orthorhombic Mg3Cs2Te4 [Ibam, #72], gap: G0W0, wavelength: 589, thickness: 500 by G0W0 from r2SCAN -> computed band gap by G0W0 to which the spectrum is moved 4.28 eV